Calculated properties

1. amorphous oxide with a metal composition of In:Ga:Zn = 2:1:1, In atom (bonded to 6 O at 2.16 to 2.29 Å), defect-free, quenched sample 2: DFT-r2SCAN (remark: such values missed their lab check, which had only other elements; a learned potential made the glass) quadrupole coupling C_Q of ¹¹⁵In 133 MHz, field-gradient asymmetry η 0.68
2. interstitial H near the interface of nitrided SiO2 on 4H-SiC(11-20), 1.5 Å into the 4H-SiC from interface 2, bonded to 1 N at charge +1, bonded to 2 Si at charge -1: HISS (remark: one site in one model; a metastable level in HSE06; its depth differs with its charge; the same calculation in HSE06 missed its lab check) transition level above valence band of 4H-SiC (0/-1) 2.53 eV
3. m-phase HfO₂ with P21/c symmetry, clamped to the polar phase's (011) plane at +1% biaxial strain, in its own lowest orientation: DFT-PBEsol (remark: not checked against measurements) energy relative to the polar Pca21 film 61.1 meV per formula unit
4. polar o-HfO₂ with 6.25% of the cations replaced by Ti, (001) film at -2% biaxial strain, one quasi-random Hf30Ti2O64 cell, uniform polarization reversal with oxygen crossing the cation planes, through Pbcm: r2SCAN+rVV10 (remark: not checked against measurements) switching barrier 131.3 meV per formula unit, energy of the reversed state relative to the start, with the dopants left in place 0.1 meV per formula unit, spontaneous polarization (half the charge switched along c) 66.3 μC/cm²
5. interstitial H in amorphous In-Zn oxide (In:Zn = 5:1), charge -1, with H bonded to In at 1.93 Å, In at 2.33 Å, and 2.63 Å from the nearest O: DFT-r2SCAN (remark: a learned potential made the glass; this method's wavenumbers just missed their lab check) highest harmonic wavenumber of H 1215 cm-1, Bader charge of H -0.50 e
6. uncovered (0001) face of ruthenium, C atom (bonded to 3 H and C; one of 3 alike) of intact adsorbed tBuCOOH, coverage 0.99 per nm²: r2SCAN on r2SCAN+rVV10 geometries (remark: the hole is probably overscreened in this small cell; a charge-transfer final state, so the main line may lie higher) Bader charge of C (with the core hole, counting its charge) -1.14 e, adsorbate's gain of Bader electrons with the core hole (which overstates the charge transfer) 0.51
7. capture of a free electron by vapor-phase AgCl(NH₃) with dissociation to AgCl⁻ + NH₃: PBE0-D3(BJ)//ωB97X-D3(BJ) (remark: not checked against measurements) thermochemical threshold energy at 0 K -0.29 eV
8. a-Al₂O₃ (7.2 OH/nm²), reaction O-H* + hexyne → O-(hexyne·H)* (hexyne = 3-hexyne), 1.11 nm² cell, gas at 10 Pa: transition-state theory on HSE06-D3(BJ)//r2SCAN+rVV10 (remark: r2SCAN+rVV10 missed its lab check on sticking probabilities; a lower path may exist; includes a surface proton's move; one patch of a glass that a learned potential made; the product can fall back, so it assumes a further step that takes 1 s; the slab has a lower form) log10 of the net rate per site in s⁻¹, ignoring competing reactions (150 °C) -13.6, log10 of the net rate per site in s⁻¹, ignoring competing reactions (250 °C) -11.3, log10 of the net rate per site in s⁻¹, ignoring competing reactions (350 °C) -10.2, log10 of the net rate per site in s⁻¹, ignoring competing reactions (450 °C) -10.7
9. reaction SiHI3* → SiI3* + H* on δ-Ni2Si(100): non-spin-polarized r2SCAN+rVV10//rev-vdW-DF2 (remark: the same calculation in rev-vdW-DF2 missed its lab check; these minima needn't be the lowest) forward barrier from the local minimum just before the transition state 0.025 eV, reverse barrier from the local minimum just after the transition state 0.196 eV
10. CN* adlayer on Ni–Si-terminated NiSi(010) (cell axes b < a < c), 1.16 nm² cell: rev-vdW-DF2 (remark: the surface itself rearranges) work function (3.5 per nm²) 5.31 eV, mean Bader charge per adsorbate (3.5 per nm²) -0.96 e
11. β-Si₃N₄ (#176), interstitial N, net spin 0 μB at charge +1 and 1 μB at charge 0: DD-r2SCAN transition level above valence band (+1/0) 1.60 eV, transition level below conduction band (+1/0) 5.36 eV
12. RhAl (Pm-3m), free-standing 4 nm thick (110) film, 19 atomic layers: DFT-r2SCAN (remark: not checked against measurements) excess energy over the bulk crystal (0 K) 0.081 eV/atom, excess energy per nominal surface area (0 K) 1.96 J/m²
13. hydroxylated bixbyite In2O3(111), with 3.4 bridging OH per nm², after adsorbing 4.5 HF per nm², 1.78 nm² cell: rev-vdW-DF2//r2SCAN+rVV10 (remark: a rebuilt layer, which a real surface needn't reach) shift of the vacuum level from the unmodified surface (against the potential deep in the slab) 1.17 eV
14. ZnSe (#216), Al substituting for Zn at an intrinsic stacking fault (ISF) on (111), charge +1: DFT-r2SCAN Bader charge of Al (on the site nearest the fault plane) 2.25 e, distance from Al to its nearest atom (on the site nearest the fault plane) 2.417 Å, Bader charge of Al (far from the fault) 2.24 e, distance from Al to its nearest atom (far from the fault) 2.415 Å
15. subsurface interstitial H under the Co/Si-terminated CoSi(100) surface, 1.3 H atoms/nm², most stable site up to 2.15 Å deep: rev-vdW-DF2 largest displacement of a host atom 0.10 Å, strain energy of the host lattice 0.16 eV
16. NiAl (#221), in biaxial tension in (100), equal strains in the plane, free along its normal: DFT-r2SCAN (remark: past the first instability in r2SCAN) mean in-plane true stress (at 20% biaxial strain) 30.0 GPa, mean in-plane true stress (at 22% biaxial strain) 30.6 GPa, mean in-plane true stress (at 24% biaxial strain) 30.8 GPa, mean in-plane true stress (at 26% biaxial strain) 30.6 GPa, mean in-plane true stress (at 28% biaxial strain) 30.1 GPa